Ta2Pd18InGa3 (I4/mmm, #139) by PBEsol => calculated band gap Eg 0.0 eV
CsCl-type NiAl, Mg replacing Al (Mg_Al), 1/16 substitution by PBEsol => DOS within ~0.4 eV of EF 0.454 states/eV per atom
Ir4BiSb3Se4 (R3) by BLYP => conduction-band effective mass 0.26 mₑ
InSbGeTe4 (R3m) by r2SCAN+rVV10 => lattice parameter a 4.257 Å, unit cell dimension c 40.71 Å